Computed values

| Compound | Space group | Case | Method | Remark | Transverse orbital magnetoresistance Δρ/ρ (averaged over three axes, with field times mean free path at 100 T nm) [%] | Transverse orbital magnetoresistance Δρ/ρ (averaged over three axes, with field times mean free path at 1000 T nm) [%] | Longitudinal orbital magnetoresistance Δρ/ρ (averaged over three axes, with field times mean free path at 100 T nm) [%] | Longitudinal orbital magnetoresistance Δρ/ρ (averaged over three axes, with field times mean free path at 1000 T nm) [%] |
|---|---|---|---|---|---|---|---|---|
| La5Cu4As4O4Cl2 | I4/mmm | r2SCAN structure | PBEsol + Boltzmann transport with a constant mean free path | not checked against measurements | 2.9 | 140 | 2.1 | 18 |